Simulation summary

Ti5Mo3 (space group P4/mmm) | DFT (PBEsol) | formation energy: -0.06 eV per atom
indium tin oxide (InSnO3) (space group P-31m) | BLYP | formation energy: -1.32 eV per atom
Mn2Fe4CoNi4Pd (space group Pmm2) | PET-OMat-S (machine-learned potential) | formation energy: -0.01 eV per atom
Sc5AgSe6S2 (space group R3m) | DFT (PBEsol) | formation energy: -1.54 eV per atom